{"compound": "cell of 16 MgO formula units in the NaCl structure with 6 Be substituting for Mg", "system": "stress-free P1 structure, one SQS configuration, axes of the pseudocubic cell with a ≤ b ≤ c", "method": "LDA", "remark": "the same calculation in r2SCAN+rVV10 missed its lab check; the rock-salt cell is probably only metastable; the rock-salt cell is far from its ideal form", "soft-mode frequency along a [cm-1]": 552, "soft-mode frequency along b [cm-1]": 173, "soft-mode frequency along c [cm-1]": 697, "soft-mode share of the ionic permittivity along a": 0.11, "soft-mode share of the ionic permittivity along b": 0.20}